r2SCAN meta-GGA run on a-InGaZnO4 at a low density of 4.75 g/cm³, Zn atom (bonded to 4 O at 1.89 to 2.09 Å), defect-free quenched configuration #1 (remark: such values missed their lab check; a learned potential made the glass) finished: quadrupole coupling C_Q of ⁶⁷Zn = 26.1 MHz, field-gradient asymmetry η = 0.58